According to DFT-PBEsol, ordered AgGa0.5Al0.5O2 [P-3m1] has a stiffness matrix element C33 of 468.0 GPa, a stiffness matrix element C44 of 17.80 GPa and an isotropic Poisson ratio (VRH) of 0.347.
At the hybrid DFT (HSE06) level, Hf2ZrSnO8 [Pm] shows a calculated minimum vertical band gap of 4.676 eV.
At the DFT-PBEsol level, Zn2Al3 [C2/m] (under biaxial strain of +1% in the (100) plane) shows a D(E) averaged from about 0.2 eV below to about 0.2 eV above EF of 0.351 states/eV per atom, an E_strain of 0.595 meV per atom and an average of the two in-plane principal stresses (tension taken as positive) of 0.989 GPa.
According to PBE+D3(BJ), W2MoReS8 [Pm] has a calculated density of 7.107 g cm⁻³, a mean nearest-neighbor separation of 2.402 angstrom, a unit-cell edge length a of 5.674 angstrom, a b lattice parameter of 3.172 angstrom, a cell length c of 11.85 angstrom and a β (conventional cell) of 96.70 °.